- Pt3Pb2Se2 [#166]: derived from the RPA on formation and cohesion (on PBEsol's orbitals) E_form(RPA) normalised by the number of Se atoms -1.08 eV